We ran DFT (PBEsol) on RbLi7O4 (No. 215) (remark: doubtful: the cell and its end members may not have kept one structure) and found that its ΔE_mix vs. Fm-3m Li2O and Fm-3m Rb2O is 289.4 meV atom⁻¹.